Within HSE06+D3, GaAgSeS (Cc, no. 9) is found to have a formation energy per atom of -0.58 eV/atom.